First-principles data

CuMg₂InS₄ in I4̄2m, Mg on the In site, optimal growth conditions for forming the defect | r²SCAN with HSE06 band edges (remark: further charges may be stable) | formation energy with Fermi level at valence band top (charge 0) 1.00 eV | formation energy with Fermi level at valence band top (charge -1) 1.65 eV